First-principles data

Formula, Symmetry, System, Theory, Vacuum work function [eV]
AgCuAl2, -, "slab cut parallel to the (110) plane, ca. 8 Å thick", DFT (PBE), 4.12
(11-20)-oriented rhombohedral Ti3HfCN3 surface, "R3m, rhombohedral", 4.6 Å thick layer, r2SCAN meta-GGA, 3.33